Computed values

When an O atom (bonded to 2 In and 1 Ga; 2.67 Å from the defect) at interstitial H (charge -1; as H on metal; nearest metals In at 1.9 Å, In at 1.9 Å, Ga at 3.2 Å, Ga at 3.2 Å and Zn at 3.3 Å) in underdense amorphous InGaZnO4 of density 4.75 g/cm³ is calculated with HSE06 on r2SCAN geometries (remark: such values missed their lab check; a learned potential made the glass; usually not the lowest form at this charge; includes a lasting rearrangement of the glass), the quadrupole coupling C_Q of ¹⁷O is 4.19 MHz.